- ZnTe, doped with 10^19 cm⁻³ P, grown at 1000 °C with anion share 0.3: VASP (PBEsol with hybrid band edges) log10 of the holes per cm³ 18.99, acceptor level 0.0447 eV, supersaturation -0.160 eV
- tetragonal AgZn2AlSe4 (I-42m): DFT-HSE06 theoretical least direct gap 2.26 eV
- rutile VO2: DFT-r2SCAN formation energy -2.6 eV per atom [lab value: formation enthalpy = -713 kJ/mol (tetragonal)]
- rhombohedral CaZrNb2N4 (R-3m): DFT-PBE formation energy -1.3 eV per atom